Simulation summary

Calculations on an O atom (bonded to 1 In, 1 Ga and 1 Zn at 1.82 to 2.16 Å) in amorphous InGaZnO4 (cooled at 3 K/ps) (defect-free, quenched sample 3) with r2SCAN with semicore states (remark: such values missed their lab check; a learned potential made the glass) yield an oxygen-17 quadrupolar coupling C_Q of -5.00 MHz.